Formula, Space group, Functional, Imaginary part of the dielectric constant due to interband transitions at 0.5 eV, Imaginary part of the dielectric constant due to interband transitions at 0.75 eV, Imaginary part of the dielectric constant due to interband transitions at 1 eV, Imaginary part of the dielectric constant due to interband transitions at 1.25 eV, Imaginary part of the dielectric constant due to interband transitions at 1.5 eV, Imaginary part of the dielectric constant due to interband transitions at 2 eV
Hf2Ga, P63/mmc, r2SCAN, 27, 16, 19, 28, 22, 18